DFT results

formula  space group  system  method  nearest-neighbor distance of C at the dislocation core, charge state -1 [angstrom]  Löwdin charge on C at the dislocation core in charge state -1 [e]  core-centre distance of the minimum-energy site, charge -1 [angstrom]  ΔV/V (Voronoi) of its most favorable site in the clean core (q = -1) [%]
InP  F$\bar{4}$3m  substitutional C on the P site at the P-core 30° Shockley partial, Burgers vector 1/6⟨112⟩, line along ⟨110⟩, glide plane (111), core structure: glide set, with its core atoms paired along the line, one defect per 16.7 Å of line  r²SCAN  2.18  -0.85  4.0  -5.0